1. (11-20) ordered AlP0.75As0.25 surface (R3m), film thickness 3.9 Å: HSE06 electron affinity χ 3.51 eV
2. CdCl2-type nickel diiodide, two-dimensional structure, 2-layer: LDA (remark: not the ground state) electron affinity χ 5.21 eV